crystal & space group & case & functional & remark & result \\
\hline
zinc telluride (ZnTe) & F-43m & (V$_{\mathrm{Zn}}$ + H$_{\mathrm{i}}$) complex, minimum-energy configuration at every charge state & r2SCAN & not checked against measurements & minimum principal component of the elastic dipole tensor, charge state -1, Fermi level at the valence band maximum (positive for expansion) -3.6 eV; intermediate principal component of the defect elastic dipole in charge state -1, Fermi energy at the valence-band maximum, positive for a defect that expands the host -1.8 eV; most positive principal value of the elastic dipole tensor for charge state -1, Fermi level pinned at the VBM (positive for an expansive defect) -1.8 eV \\
zinc-blende gallium(III) phosphide & - & Ti$_{\mathrm{Ga}}$ defect, charge -1, spin 1, about Td symmetry, nucleus: P with 4 Ga at 2.35 to 2.36 Å, 5.97 Å from the atom with the most spin, mean of 12 alike & HSE06 & the isotropic part lacks core polarization & ³¹P A-tensor principal component of least magnitude 2.62 MHz; ³¹P A-tensor principal component of second-largest magnitude 2.68 MHz; ³¹P HFC A$_{zz}$ (principal value of largest magnitude) 3.82 MHz \\
a 3-atom Nb cluster on bare ZrN(100) & - & lowest form found, unreacted with the surface & r2SCAN+rVV10 & this method missed its lab check & binding energy per atom relative to isolated adatoms (positive = bound) 1.09 eV; adatom detachment energy (one atom, final state an isolated adatom) 1.36 eV; energy per atom relative to the bulk metal 1.80 eV; per-atom atomisation energy of the adsorbed cluster into gas-phase atoms, leaving the clean slab 4.96 eV \\
2H-WS$_{2}$:Tc (P63/mmc, [Tc] = 7.7×10²⁰ cm⁻³, 4.17% of W sites) & - & bulk layered crystal, periodic array of neutral dopants, at the undoped r2SCAN+rVV10 lattice, site symmetry mm2 & r2SCAN+rVV10 & not checked against measurements; another form is close in energy, and other methods may prefer it & mean Δa/a$_{0}$ (free cell) -0.010 %; relative change in lattice parameter c on relaxing the cell -0.077 %; eigenstrain perpendicular to the c axis 0.024 %; lattice strain Δa/a$_{0}$ normalised by the number of dopant atoms per unit volume -0.13 Å3; calculated bandgap shift caused solely by the dopants' lattice strain -0.004 eV \\